Computed values

C17H16N2 (space group P-1) by r²SCAN+rVV10 -> bulk modulus K 12 GPa
Ba2CrTaO6 (space group Fm-3m) by r²SCAN+U -> bulk modulus K 173 GPa
RhPd6Pt (space group P4/mmm) by r²SCAN -> bulk modulus K 198 GPa
Ga5 Rh1 Sc3 (space group Amm2) by r²SCAN -> bulk modulus K 102 GPa
In1 Mo2 O8 Sc1 (space group P$\bar{3}$m1) by r²SCAN+U -> bulk modulus K 39 GPa
Ag2InGeSe4 (space group Pmn21) by r²SCAN+rVV10 -> bulk modulus K 48 GPa
Ga1 Ni6 Sc2 (space group C2/m) by r²SCAN -> bulk modulus K 155 GPa
As6 Mg4 Rh7 (space group Im$\bar{3}$m) by r²SCAN -> bulk modulus K 149 GPa
CuIn5Se8 (space group P-42m) by r²SCAN+rVV10 -> bulk modulus K 37 GPa
Ba2 In1 Zn2 (space group Immm) by r²SCAN -> bulk modulus K 27 GPa
La2 Nb3 Si4 (space group P2$_{1}$/c) by r²SCAN -> bulk modulus K 124 GPa
Na2 S3 Sn2 (space group Cm) by r²SCAN+rVV10 -> bulk modulus K 26 GPa
Ag1 In3 Zr5 (space group P6$_{3}$/mcm) by r²SCAN -> bulk modulus K 103 GPa
Cs2LiLuCl6 (space group Fm-3m) by r²SCAN+rVV10 -> bulk modulus K 27 GPa
Mn1 Nb2 Te4 (space group C2/m) by r²SCAN -> bulk modulus K 60 GPa
CaAgSe2 (space group P4/mmm) by r²SCAN -> bulk modulus K 59 GPa